Crystal & Space group & System & lab value & Method & Remark & Result \\
\hline
trigonal InGa2Al3P6 & P31m & neutral V_P defect (next to 3 Al and 1 Ga), 36 atoms/cell & - & DFT-PBE & - & average outward relaxation of the first-neighbor shell around the defect -0.119 Å; largest displacement magnitude among host-lattice atoms 0.364 Å \\
orthorhombic TiSiO4(100) & Cmmm & 12.6 Å slab & - & MACE-MPA-0 (machine-learned potential) & - & surface energy per unit area 0.56 J/m2 \\
CsGaS2-mC16 & C2/c & (100) surface, 10.7 Å film & - & PBE+D3(BJ) & - & calculated Eg 2.51 eV \\
rhombohedral YGa3O6 & R3 & - & - & DFT-PBEsol & - & mean electronic dielectric constant ε∞ 4.473; long-wavelength index of refraction (isotropic average) 2.115; double refraction (ne − no) -0.053 \\
In3GaAlAs5 & R3m & - & - & MACE-MPA-0 (machine-learned potential) & - & single-crystal elastic constant C44 20.10 GPa; polycrystalline Poisson's ratio ν (Hill average) 0.317; estimated Vickers hardness (empirical correlation) 3.477 GPa; speed of sound (longitudinal, polycrystalline) 4.155 km s⁻¹; polycrystalline shear wave velocity 2.150 km s⁻¹; Debye temperature from elastic wave velocities 238.3 K \\
Ni2GeSi & P21/m & - & - & DFT-PBE & doubtful: it includes the strain energy of another functional's geometry & E_f -0.39 eV per atom \\
trigonal InAl2N3 & P3m1 & Cd_Al defect (site 2 of 4), 1/12 substitution & - & DFT (r2SCAN) & - & M_tot per cell 0.996 μ_B; maximum atom-resolved spin moment 0.401 μ_B \\
cubic perovskite YAlO3 & Pm-3m & - & - & DFT-PBE & - & calculated Eg 2.86 eV \\
InGa2Al3Te6 & - & atomically thin sheet & - & revPBE & doubtful & electron affinity (EA) 3.32 eV \\
monoclinic In3Al2GaAs3Sb3 & Cm & - & - & PET-MAD-S 1.6 (machine-learned potential) & - & E_f -0.27 eV per atom \\
tetragonal W3Mo2 & I4/mmm & neutral V_W defect (next to 4 Mo and 4 W), in the tungsten-rich limit, using a cell of 25 atoms & - & PET-OMat-S (machine-learned potential) & - & energy of formation 3.15 eV \\
tetragonal ZrVAl6 & P4/mmm & neutral Vac_Zr defect, 32 atoms/cell & - & PBE+rVV10L & - & near-Fermi-level density of states (DOS, window half-width ≈ 0.4 eV) 0.553 states/eV per atom; spin polarisation of the electronic states near the Fermi level 29.13 %; M_tot per cell 5.535 μ_B; maximum atom-resolved spin moment 1.396 μ_B \\
tetragonal LaIrSi3 & I4mm & neutral Ir_Si defect (5-fold site), 25 atoms/cell & - & DFT (r2SCAN) & - & average outward relaxation of the first-neighbor shell around the defect -0.008 Å; largest displacement magnitude among host-lattice atoms 0.046 Å \\
tetragonal NaAlGe(100) & P4/nmm & 8.4 Å slab & - & DFT-PBE & - & WF 3.25 eV \\
rhombohedral Hg2PBr & R3m & - & - & PBE+D4 & - & E_f -0.13 eV per atom \\
bct In(001) & - & 4.3 Å slab & In (I4/mmm): work function 4.02 eV & DFT-PBE & - & WF 3.84 eV \\